Calculated properties

InGa4As5 (R3m) | PET-OMat-S (machine-learned potential) (remark: without LO-TO splitting) | highest-frequency Γ mode without LO–TO splitting 255 cm⁻¹